Computed values

Pt4Rh4Ru, (100) film, thickness t ≈ 8 Å (ordered-cell indices), Pd substitution at the outermost Pt sites
functional: AM05
mean density of states in a window of roughly ±0.2 eV centred on EF: 1.568 states/eV per atom

GdKS2 in R-3m, No. 166, neutral gadolinium vacancy, periodic cell with 28 atoms
functional: DFT-r2SCAN
remark: doubtful
largest atomic spin magnetic moment: 6.991 Bohr magnetons

Ge5Si in P21, No. 4
functional: HSE12
theoretical VBM–CBM gap: 1.34 eV

AuCo2NaO4 in C2/m, No. 12
functional: DFT-PBEsol
ΔEf: -0.97 eV atom⁻¹

RbPbSbCl6 in P312, neutral Pb-on-Cl antisite, 27-atom cell
functional: DFT-PBEsol
net μ_spin per cell: 0.999 Bohr magnetons
largest atomic spin magnetic moment: 0.268 Bohr magnetons

Ge4Hf2O15SSn2 in Cm, No. 8, pair in the middle configuration
functional: DFT-HSE06
remark: doubtful: it includes the strain energy of another functional's geometry
pair interaction energy E_int (negative values indicate attraction): -0.345 eV

Ag4Cu in C2/c, (001) surface, 9.2 Å film
functional: MS-PBEl
theoretical VBM–CBM gap: 0.00 eV

(110)-oriented AgCuY surface in I4mm, No. 107, 7.5-Å-thick slab
functional: DFT-PBEsol
theoretical VBM–CBM gap: 0.00 eV

C3Mo2V2 in C2/m, No. 12
functional: DFT-r2SCAN
shortest interatomic distance: 2.016 Å

(100)-oriented CdPb4S5 surface in Immm, No. 71, 8.2-Å-thick slab
functional: DFT-HSE06
remark: doubtful: the cells may differ in a second way, such as a distortion that only some of them made, so their differences needn't come from the stated change
theoretical minimum direct energy gap: 2.085 eV

(100)-oriented Fe2NiW surface in I-4m2, No. 119, 3.6-Å-thick slab
functional: PBEsol+SOC
electron work function: 4.63 eV

(100)-oriented ordered Hg0.75Zn0.25Se surface in I-42m, No. 121, 12.0-Å-thick slab
functional: DFT (LDA)
theoretical VBM–CBM gap: 0.45 eV

SrLaIr2Ga2 in P-3m1, (11-20) surface, 8.6 Å film
functional: r2SCAN+rVV10+SOC
mean density of states in a window of roughly ±0.2 eV centred on EF: 0.572 states/eV per atom

CoPt3, (111) film, roughly 11 Å in thickness, outermost Co sites occupied by Fe
functional: DFT-PBEsol
mean density of states in a window of roughly ±0.2 eV centred on EF: 1.378 states/eV per atom
near-EF spin polarization: -37.07 %
largest atomic spin magnetic moment: 3.255 Bohr magnetons

NpTe in Pm-3m, (110) surface, 10.4 Å film
functional: DFT-r2SCAN
electron work function: 3.00 eV

CoCuS2 in R-3m, No. 166
functional: DFT-PBEsol
ΔEf: -0.37 eV atom⁻¹